Computed values

Within r2SCAN, Ni7Sn6Zr6 (space group P3m1, #156) is found to have a volume per atom of 18 Å³ per atom.
Within r2SCAN, the (11-22) facet of AlLaN2 (space group P3_121, #152) is found to have a surface energy γ of 1.8 J/m².
The (11-20) facet of Be4Se3Te (space group P3m1, #156) was studied in r2SCAN+rVV10, where its surface energy γ equals 0.5 J/m².
GeHfO3 (space group R-3, #148) was studied in r2SCAN, where its volumetric mass density equals 6.09 g/cc and its cohesive energy per atom equals 6.35 eV atom⁻¹.
A V_Ta^{×} center in LiO2Ta (space group P6_3/mmc, #194) (Ta-rich growth conditions) was studied in r2SCAN, where its E_f equals 2.9 eV.
AsSeCl (space group P21/c) was studied in HSE06, where its computed direct band gap equals 2.04 eV and its computed band gap with SOC equals 2.01 eV.
Al2KNaSe6Si2Te2 (space group P1, #1) was studied in r2SCAN+rVV10, where its volumetric mass density equals 3.67 g/cc, its energy above the lowest-energy combination of other phases equals 12 meV atom⁻¹ and its cohesive energy per atom equals 3.74 eV atom⁻¹.
Within r2SCAN+rVV10, the (105) facet of CaSnTe2 (space group I4_1/amd, #141) is found to have a surface energy γ of 0.5 J/m².
Heusler Au2InTm was studied in r2SCAN, where its formation energy per atom equals -0.8 eV atom⁻¹.
Within r2SCAN, the (101) facet of Ga6PtRb (space group P4/mmm, #123) is found to have a surface energy γ of 0.7 J/m².
Within r2SCAN+rVV10, C4GeSi3 (space group I-42m, #121) is found to have a computed direct band gap of 1.86 eV.
Within r2SCAN+rVV10, phase II CsNO3 is found to have a volumetric mass density of 3.85 g/cc, an energy above the lowest-energy combination of other phases of -153 meV atom⁻¹ and a cohesive energy per atom of 3.96 eV atom⁻¹. When it is measured, the density is 3.66 g/cm³ (298 K).